DFT results

Compound; System; Functional; Remark; Surface coverage that minimizes the energy per molecule (out of 3.63, 4.15 and 4.84) [molecules/nm²]
pristine (111) facet of Al; ordered monolayer of the alkyne C10H18 (R-C≡CH → RCC* + ½ H2, R = octyl); rev-vdW-DF2; this kind of calculation missed its lab check; 3.63